According to r²SCANh, AgZn2GaSe4 (I-42m) has an E_f of -0.74 eV atom⁻¹.
According to r²SCAN+rVV10, a (102)-oriented surface of Ga2GeSe (I-42d) has a surface energy σ of 0.81 J/m^2.